(001)-oriented RuAsTe surface in P2$_1$/c, no. 14, 5.9 Å slab by DFT-LDA => calculated band gap 0.00 eV
PdNi7 in R-3m, Cu substituting for Ni (site 3 of 4), 14.3% Cu by DFT (PBEsol) => density of states within about 0.4 eV of the Fermi level 1.409 states/eV per atom, spin polarisation near the Fermi level -58.59 %, net spin moment of the cell 3.829 μB, largest spin moment on one atom 0.715 μB